First-principles data

Q: What does rev-vdW-DF2 give for an ordered monolayer of the thiol C6H5F9S (R-SH → RS* + ½ H2, R = 1H,1H,2H,2H-perfluorohexyl) on pristine (111) facet of Ir (surface density 2.24 molecules per nm², 1 in each cell) (remark: this kind of calculation missed its lab check; such tilts were far too large)?
A: The polar angle of the tail axis measured from the substrate normal is 62 deg.